Calculated properties

Q: What does PET-OMat-S (machine-learned potential) give for SrPtGe3 (No. 107) (-3% (001) biaxial strain)?
A: The E_strain is 13.89 meV atom⁻¹ and the direction-averaged in-plane stress σip (positive for tension) is -3.572 GPa.